Calculated properties

## In<sub>3</sub>Ga<sub>3</sub>SeTe<sub>5</sub> [Cm]
HSE06+D3 results
cell volume per atom: 32.5 Å3/atom

## Ti2InN [R-3m]
GGA-PBEsol results
cell volume per atom: 14.1 Å3/atom

## ordered LaSe<sub>0.8</sub>S<sub>0.2</sub> [I4/mmm]
PET-OMat-S (machine-learned potential) results
cell volume per atom: 27.8 Å3/atom

## CaLa<sub>2</sub>RhO<sub>6</sub> (calcium lanthanum rhodium oxide) [R-3]
SevenNet-0 (machine-learned potential) results
cell volume per atom: 14.1 Å3/atom

## BaCaIrGa intermetallic [R3m]
r²SCAN results
cell volume per atom: 32.6 Å3/atom

## La2Co2B3C [P1]
r²SCAN results
cell volume per atom: 14.6 Å3/atom

## Zr<sub>3</sub>NbN<sub>3</sub> (zirconium niobium nitride) [Cmcm]
r²SCAN results
cell volume per atom: 13.3 Å3/atom

## BaAuO<sub>2</sub> (barium gold oxide) [R-3m]
GGA-PBEsol results
cell volume per atom: 22.9 Å3/atom

## Rh<sub>2</sub>Co<sub>3</sub> intermetallic [R-3m]
r²SCAN results
cell volume per atom: 12.3 Å3/atom

## Ni<sub>3</sub>Ag<sub>6</sub>In<sub>2</sub> intermetallic [C2/m]
PET-OMat-S (machine-learned potential) results
cell volume per atom: 16.4 Å3/atom

## Sc<sub>2</sub>S<sub>3</sub> (scandium sulfide) [C2/c]
r2SCAN+D3(BJ) results
cell volume per atom: 20.8 Å3/atom

## LaSc<sub>3</sub>Al<sub>4</sub>O<sub>12</sub> (lanthanum scandium aluminum oxide) [Im-3m]
r²SCAN results
cell volume per atom: 9.8 Å3/atom

## Co2Cu3 [C2/m]
EAM (force field) results
cell volume per atom: 11.6 Å3/atom

## ordered MgTe<sub>0.5</sub>Se<sub>0.5</sub> [P4/mmm]
MACE-MPA-0 (machine-learned potential) results
cell volume per atom: 23.8 Å3/atom

## K3Ag2AuAs2 [C2/m]
PET-OMat-S (machine-learned potential) results
cell volume per atom: 28.9 Å3/atom

## SrAg2GeS4 [Pmn21]
GGA-PBEsol results
cell volume per atom: 23.5 Å3/atom